Calculated properties

| Formula | System | Method | Remark | Zn 1s binding energy shift in the initial-state approximation, relative to the Zn mean in the pristine film [eV] | Initial-state contribution to the Zn 1s binding energy shift, referenced to the same atom with no defect present [eV] |
|---|---|---|---|---|---|
| InGaZnO₄ in a low-density amorphous state at 5.53 g/cm³ | Zn atom (bonded to 3 O; to 4 O without the defect; 1.99 Å from the defect) at an O vacancy (charge 0; the missing O was bonded to 1 In, 1 Ga and 2 Zn; nearest metals In at 1.9 Å, Zn at 2.0 Å, Zn at 2.2 Å, Ga at 2.3 Å and Zn at 3.6 Å) | r2SCAN | not checked against measurements; a learned potential made the glass; with the core hole its sign may differ | 0.64 | 0.46 |